Formula; Symmetry; System; Theory; Highest power factor over relaxation time (300 K) [×10¹⁰ W/(m K² s)]; Highest power factor over relaxation time (600 K) [×10¹⁰ W/(m K² s)]; Highest power factor over relaxation time (900 K) [×10¹⁰ W/(m K² s)]
CaIn2; P63/mmc; electrons; HSE06 + spin-orbit coupling; 5.1; 18; 36